DFT results

With r2SCAN, we obtain for SrTbCuSe3 in Cmcm a m*_h,a of 0.60 mₑ, a m_h* along c of 0.85 mₑ and a hole mass along the b-axis of 1.8 mₑ.